HSE06 on r2SCAN geometries predicts that an In atom (neighbours O at 2.02, 2.11, 2.13, 2.15 and 2.18 Å; nearest metal In at 3.10 Å; 4.56 Å from the defect) at interstitial H (charge 0; as H on metal; nearest metals Zn at 1.7 Å, Zn at 2.3 Å, Zn at 2.9 Å, Ga at 3.1 Å and In at 3.4 Å) in a-InGaZnO$_{4}$ (low density, 5.24 g/cc) (remark: a learned potential made the glass; this form is never the stable one in HSE06) has an integrated s spin density within the atom's PAW sphere of 0.001 electrons, a p-projected spin density integrated over the atomic PAW sphere of 0.003 electrons and a n$_{d}$↑ − n$_{d}$↓ in the atom's PAW sphere of 0.002 electrons.
HSE06 on r2SCAN geometries gives a Zn atom (neighbours O at 1.90, 1.91, 2.04 and 2.06 Å; nearest metal Zn at 2.65 Å; 3.97 Å from the defect) at an O vacancy holding one H (charge 0; as H on metal; the missing O was bonded to 2 Ga and 2 Zn; nearest metals Ga at 1.8 Å, Zn at 2.6 Å, Zn at 2.8 Å, Zn at 3.3 Å and Ga at 3.4 Å) in amorphous Ga-Zn oxide (Ga:Zn = 1:2) (remark: a learned potential made the glass; this form is never the stable one in HSE06) an integrated s spin density within the atom's PAW sphere of 0.001 electrons, a p-projected spin density integrated over the atomic PAW sphere of 0.001 electrons and a n$_{d}$↑ − n$_{d}$↓ in the atom's PAW sphere of 0.001 electrons.
LAK on r2SCAN geometries predicts that an H atom (neighbours Zn at 1.67 Å (which has 3 O), Zn at 1.78 Å (4 O); nearest O at 2.46 and 2.71 Å) at interstitial H (charge 0; as H on metal; nearest metals Zn at 1.7 Å, Zn at 1.8 Å, Zn at 3.1 Å, Zn at 3.3 Å and Ga at 3.3 Å) in a-GaZnO (Ga:Zn = 1:5) (remark: a learned potential made the glass; the structure isn't a minimum in HSE06; this form is never the stable one in HSE06) has an integrated s spin density within the atom's PAW sphere of 0.072 electrons.